Computed values

With DFT-r2SCAN, we obtain for Sr₂Au₄InAl₃ (space group P4̄m2) an absorption of a small sphere in water (400 to 700 nm) of 26 μm²/μm³ and an absorption of a small sphere in water (700 to 1350 nm) of 4.3 μm²/μm³.